N on O's site with added F near the interface of amorphous Al2O3 on amorphous InGaZnO4, 0.2 Å into the amorphous InGaZnO4 from interface 1; HISS (remark: one site in one model; includes a wider rearrangement of the stack; its depth differs with its charge; an unsure charge correction; not checked against measurements); binding energy Eb referenced to an isolated F atom, positive for a bound state, with the defect charge unchanged at +5: 2.66 eV
aqueous Ge-Si scission with HF2⁻ as the etching species (GeH2(SiH3)-SiH3 cluster for SiGe), 1 M etchant, no further explicit water, direct path not via an adduct; DLPNO-CCSD(T)/CBS//B3LYP-D4 plus ωB97M-V/SMD solvation (remark: this method missed its lab check; the change with temperature is unreliable; with so few waters the barrier may be far off; ωB97M-V's barriers for Ge and SiGe are far above those from measured etch rates); decadic logarithm of the Eyring–Polanyi rate per bond in s⁻¹ at 80 °C with etchant at 1 mol dm⁻³: -11.0
zinc blende InP [#216], native In interstitial (In_i), overall spin moment 1 μB when the defect charge is +2, 0 μB when it is +1; HSE06 + one-dimensional multiphonon theory (remark: other routes probably dominate; such values missed their lab check badly, and real capture can be far faster); direct multiphonon electron capture cross-section at room temperature, charge state +2: 4.6e-16 cm²; direct multiphonon electron capture cross-section at 150 K, charge state +2: 1.4e-16 cm²; direct multiphonon electron capture cross-section at 450 K, charge state +2: 1.1e-15 cm²; electron capture coefficient Cn at room temperature by direct multiphonon capture, initial charge state +2: 1.9e-08 cm³/s; activation energy of the electron capture cross-section near 300 K, charge state +2: 0.06 eV; hole capture cross section by direct multiphonon emission at room temperature for the defect in charge state +1: 4.4e-24 cm²
amorphous In-Ga-Zn oxide (In:Ga:Zn = 1:3:6), O atom (bonded to 2 Ga and 1 Zn; 3.02 Å from the defect) at an O vacancy (charge 0; the missing O was bonded to 2 Ga and 2 Zn; nearest metals Ga at 1.5 Å, Zn at 1.6 Å, Zn at 2.3 Å, Ga at 2.7 Å and Ga at 3.5 Å); HSE06 on r2SCAN geometries (remark: such values missed their lab check; a learned potential made the glass); C_Q (e²qQ/h) of ¹⁷O: 5.78 MHz
the reaction Ru(cymene)(chd)* → Ru(cyclo[C(CH(CH3)2)CHCHC(CH2)CHCH])(chd)* + H* on Ru(0001) precovered with 5.0 O per nm², 1.59 nm² cell, chd: 1,3-cyclohexadiene, cymene: p-cymene; r2SCAN+rVV10//rev-vdW-DF2 (remark: the same calculation in rev-vdW-DF2 missed its lab check on clean surfaces' barriers); transition-state energy relative to the adsorbed reactant: 0.32 eV; ΔETS relative to the clean surface (gas-phase reference for both): 0.48 eV
aqueous conversion of [Zr(C5H8NO4)(OH)3(H2O)] (distorted octahedral, singlet, ligand bound by 2 carboxyl O, protonated at amine N) to [Zr(C5H7NO4)(OH)2(H2O)] (octahedral, singlet, ligand bound by 1 amine N and 2 carboxyl O), balanced by liquid water; ligand, in any protonation state: L-glutamate; PBE0-D3(BJ)/SMD//B3LYP-D4 with no outer waters (remark: not checked against measurements); ΔG° at 25 °C: 0.6 kJ mol⁻¹
m-HfO2(001), aminated, with bridging NH2 and bridging OH densities of 3.8 and 3.8 per nm² respectively, band of the O-H stretch of hydrogen-bonded OH bonded to two Hf (3 modes per cell) at the reacting site before the step N-H* + HfCl4 → N-HfCl3* + HCl, lateral cell size 1.1 nm²; r2SCAN+rVV10 (remark: such values missed their lab check in r2SCAN+rVV10; rough for a hydrogen-bonded group); Morse-corrected vibrational frequency: 2750 cm-1
unsupported (001) nanosheet comprising 6 cationic layers of antipolar Pbca-HfO2, Miller indices based on a 10.0 × 5.2 × 5.0 Å unit cell, unpassivated, 2 Y_Hf + 1 V_O per 52 Å² cell, Y in the first subsurface cation layer; PBEsol on r2SCAN+rVV10 geometries (remark: the same calculation in r2SCAN+rVV10 missed its lab check; includes a lasting rearrangement of the host; includes a move of the O vacancy to the surface; includes a rearrangement of a face with the dopants in the middle); yttrium segregation energy with respect to the slab center (negative values favor segregation): -0.328 eV per Y